Calculated properties

## RbMgP (P4/nmm)
r2SCAN results
D_calc: 2.917 g/cc
mean NN distance: 2.923 Å
lattice constant a: 4.492 Å
c-axis length: 7.943 Å
Rb-site bond length averaged over the 13 nearest neighbours: 3.676 Å

## Ga2B2NAs3 (Cm)
r2SCAN results
remark: without LO-TO splitting
ω_max(Γ): 711 cm-1

## CsYTeSe (R3m)
PET-MAD-S 1.6 (machine-learned potential) results
lowest ω_opt(Γ) (< 0 if imaginary): 55.57 cm-1

## ordered Ba0.25Sr0.5Ca0.25Se (Cmmm), -0.75% (010) biaxial strain
PET-OMAD-S (machine-learned potential) results
strain energy per atom: 1.228 meV per atom
average of the two in-plane principal stresses (tension taken as positive): -0.887 GPa

## MgCd4Te2Se3 (P1)
r2SCAN results
me*: 0.12 m0

## Ca2AgO6I (R3)
r²SCAN-L results
remark: doubtful
harmonic mean of the directional hole effective masses: 4.332 m0

## In5P3S3 (Pmm2)
PBEsol results
ΔEf: -0.3 eV per atom

## Nb5Mn (Cmmm)
r2SCAN results
D_calc: 8.583 g/cc
mean NN distance: 2.693 Å
lattice constant a: 4.654 Å
b-axis lattice constant: 13.45 Å
c-axis length: 3.211 Å
Mn-site bond length averaged over the 8 nearest neighbours: 2.734 Å

## ScNi2P2 (I4/mmm)
HSE06 results
remark: doubtful: it includes the strain energy of another functional's geometry
ΔEf: -1.1 eV per atom

## Mg2CdZn2O5 (I-4m2)
HSE06 results
me*: 0.30 m0

## K2TeO4 (I4/mmm)
PBEsol results
lowest ω_opt(Γ) (< 0 if imaginary): 128.2 cm-1
direction-averaged optical dielectric constant: 3.590
long-wavelength index of refraction (isotropic average): 1.895

## CaNiCu2 (R3m)
HISS results
calculated E_gap: 0.0 eV

## Ca8Pd3Au (P422)
LDA results
ΔEf: -0.6 eV per atom

## MgPb3Se3Te (R3m)
GFN1-xTB (tight binding) results
K0: 48 GPa

## InBNP (P3m1), at 7.5 gigapascals
r2SCAN results
lowest ω_opt(Γ) (< 0 if imaginary): 131.2 cm-1

## K2TlInBr4 (P2/m)
r2SCAN results
me*: 0.44 m0

## SrTiPt2Ga (I-4m2)
PBEsol results
calculated E_gap: 0.0 eV

## Nb2Mn3Ge (R-3m)
mBEEF results
remark: doubtful: it includes the strain energy of another functional's geometry
ΔEf: -0.1 eV per atom

## ordered BeS0.5Se0.5 (P-4m2)
HSE06 results
average volume per atom: 16 Å^3/atom

## YSc2 (R-3m)
HISS+SOC results
electronic DOS in a window of about ±0.2 eV centered on the Fermi energy: 1.583 states/eV per atom
Fermi velocity averaged over the Fermi surface: 2.387 10⁵ m/s

## AlTe (Fm-3m), +1.5% [001] uniaxial strain, lateral dimensions fixed
LDA+SOC results
electronic DOS in a window of about ±0.2 eV centered on the Fermi energy: 0.457 states/eV per atom
Fermi velocity averaged over the Fermi surface: 9.510 10⁵ m/s

## ordered Hf0.5Zr1.5PtN (P3m1)
PBEsol results
electronic DOS in a window of about ±0.2 eV centered on the Fermi energy: 0.787 states/eV per atom
Voigt–Reuss–Hill shear modulus: 58.86 GPa
E_VRH: 160.7 GPa
elastic stiffness constant C11: 237.8 GPa
elastic stiffness constant C12: 153.8 GPa
elastic stiffness constant C13: 177.3 GPa

## AlInTeS5 (P1)
PBEsol results
ΔEf: -0.4 eV per atom

## La2Rh (R-3m), -2.4% (0001) biaxial strain
PET-MAD-S 1.6 (machine-learned potential) results
lowest ω_opt(Γ) (< 0 if imaginary): 71.53 cm-1